Formula & Space group & Case & Functional & V/N [Å³/atom] \\
\hline
NS & P21/c & at 3 GPa & rev-vdW-DF2 & 14.7 \\
Ag2In & Fd-3m & - & HISS & 20.3 \\